Simulation summary

LDA run on galena (PbS) in Fm-3m, (001) surface, 15.0 Å film (remark: doubtful: it includes the strain energy of another functional's geometry) finished: surface energy γ = 0.33 J/m2
PET-MAD-S 1.6+D3(BJ) (machine-learned potential) run on InAlN2 in I-42d, (110) surface, 6.6 Å film finished: surface energy γ = 2.15 J/m2
PBE run on LaTaO4 in I-4m2, (100) surface, 10.0 Å film finished: surface energy γ = 0.54 J/m2
PET-MAD-S 1.6 (machine-learned potential) run on 1H-AlCaSi(11-20) surface, 10.5 Å thick film finished: surface energy γ = 1.11 J/m2
PBEsol run on ruthenium diboride (RuB2) in Pmmn, No. 59, (100) face, 7.1 Å thick film finished: surface energy γ = 2.95 J/m2
r2SCAN run on α-rhombohedral boron(0001) surface, 12.5 Å thick film finished: surface energy γ = 3.74 J/m2
PBE run on NiPd(001) surface in Pmmn, No. 59, 21.6 Å thick film finished: surface energy γ = 1.56 J/m2
PET-MAD-S 1.6+D3(BJ) (machine-learned potential) run on Zn4S2SeTe in Cm, (010) surface, 10.1 Å film finished: surface energy γ = 0.55 J/m2
PET-MAD-S 1.6 (machine-learned potential) run on NbZrC2(10-10) surface in R-3m, No. 166, 5.6 Å thick film finished: surface energy γ = 3.50 J/m2
WC run on ordered InP0.2As0.8(11-20) surface in R3m, No. 160, 4.3 Å thick film (remark: doubtful: it includes the strain energy of another functional's geometry) finished: surface energy γ = 0.48 J/m2
PET-OMAD-S (machine-learned potential) run on WTaGe2Si2(100) surface in C2/m, No. 12, 4.1 Å thick film finished: surface energy γ = 1.76 J/m2
r2SCAN run on thortveitite-type indium germanate(110) surface in C2/m, No. 12, 10.5 Å thick film finished: surface energy γ = 0.97 J/m2
MEAM (force field) run on Ni3Pd(010) surface in P2_1/m, No. 11, 3.6 Å thick film finished: surface energy γ = 1.85 J/m2
PBEsol run on silver (Ag), (001) face, 4.1 Å thick film finished: surface energy γ = 1.14 J/m2; vs lab value: Ag (Fm-3m): mean surface energy = 1.1 J/m² (solid-vapour, at the melting point)
PBEsol run on ordered CoGe0.5Si0.5(001) surface in P2_1, No. 4, 9.1 Å thick film (remark: doubtful: it includes the strain energy of another functional's geometry) finished: surface energy γ = 2.24 J/m2
MACE-MPA-0 (machine-learned potential) run on Re2Cr in P-3m1, (0001) surface, 19.7 Å film finished: surface energy γ = 2.26 J/m2